Calculated properties

| Formula | Symmetry | Case | Method | Remark | Result |
|---|---|---|---|---|---|
| trigonal Zr2HfSiC4 | P3m1, #156 | +1.5% biaxial strain in the (11-20) plane, other dimensions held | r2SCAN | - | mean distance to the closest neighbouring atom 2.090 Å; shortest Si–X distance (X in the first shell) 1.911 Å; longest Si bond length in the first coordination shell 2.123 Å |
| CuNbO3 | C2/m | +2% biaxial strain in the (001) plane, other dimensions held | HSE06 | - | mean distance to the closest neighbouring atom 1.849 Å; shortest Nb–X distance (X in the first shell) 1.772 Å; longest Nb bond length in the first coordination shell 2.198 Å |
| monoclinic In6P4SbAs | Cm, #8 | +3% biaxial strain in the (010) plane, other dimensions held | r2SCAN | - | mean distance to the closest neighbouring atom 2.637 Å; shortest Sb–X distance (X in the first shell) 2.780 Å; longest Sb bond length in the first coordination shell 2.839 Å |
| hexagonal Ru3Ti | P63/mmc, #194 | on the lattice of MoRu3 | PBEsol | - | mean distance to the closest neighbouring atom 2.660 Å; mean distance d_avg of the 12 nearest atoms from the Ti site 2.688 Å |
| rhombohedral AgLi3Cl4 | R3m, #160 | +2% biaxial strain in the (0001) plane, other dimensions held | r2SCAN | - | mean distance to the closest neighbouring atom 2.407 Å; shortest Li–X distance (X in the first shell) 2.377 Å; longest Li bond length in the first coordination shell 2.431 Å |
| C | Fd-3m | +1.12% shear strain between [001] and [110] | r2SCAN | - | mean distance to the closest neighbouring atom 1.534 Å; shortest C–X distance (X in the first shell) 1.534 Å; longest C bond length in the first coordination shell 1.549 Å |
| stannite CuZn2InS4 | I-42m | +2.4% uniaxial strain along [110], other dimensions held | HSE06 | - | mean distance to the closest neighbouring atom 2.377 Å; shortest In–X distance (X in the first shell) 2.478 Å; longest In bond length in the first coordination shell 2.486 Å |
| cubic palladium | Fm-3m, #225 | +1.6% uniaxial strain along [111], other dimensions held | r2SCAN | - | mean distance to the closest neighbouring atom 2.764 Å; shortest Pd–X distance (X in the first shell) 2.764 Å; longest Pd bond length in the first coordination shell 2.793 Å |
| AtBr3 | Cmc21 | on the lattice of AtCl3 | rVV10 | - | mean distance to the closest neighbouring atom 2.710 Å; avg. 1NN shell distance (Br site) 2.785 Å |
| Rb2PtSe2 | Immm | on the lattice of Rb2PtS2 | r2SCAN | - | mean distance to the closest neighbouring atom 2.820 Å; mean distance d_avg of the 2 nearest atoms from the Se site 2.458 Å |
| CsKH2I4 | I422 | on the lattice of CsRbH2I4 | r2SCAN | - | mean distance to the closest neighbouring atom 2.414 Å; mean distance d_avg of the 8 nearest atoms from the K site 3.905 Å |
| VMnIrNi | Pmmm | +2% uniaxial strain along [100], other dimensions held | r2SCAN | doubtful | mean distance to the closest neighbouring atom 2.616 Å; shortest Ir–X distance (X in the first shell) 2.616 Å; longest Ir bond length in the first coordination shell 2.671 Å |